crystal, space group, functional, remark, enthalpy of formation [eV atom⁻¹]
Zr9Mo4O3, "P63/mmc, hexagonal", r2SCAN+D3(BJ)-ATM, -, -1.19
Mn2VCo4Ga, "Amm2, orthorhombic", SevenNet-l3i5 (machine-learned potential), doubtful: it relaxed to a cell whose proportions differ from the given one's by over 8%, -0.17
WCr, P4/nmm, r²SCAN, -, 0.22
VIr3, "P63/mmc, hexagonal", vdW-DF-cx, doubtful: it includes the strain energy of another functional's geometry, -0.52
Sc3Ru2Al, "P4/mmm, tetragonal", r2SCAN+SOC, -, -0.64
Ba3Sr3Sn2PbGe3, "C2, monoclinic", r²SCAN, -, -0.73
Ti4Nb4Rh, "I4/mmm, tetragonal", GGA-PBEsol, -, -0.19
Zr3Ti5Co2Ag6, I4mm, r²SCAN, -, -0.05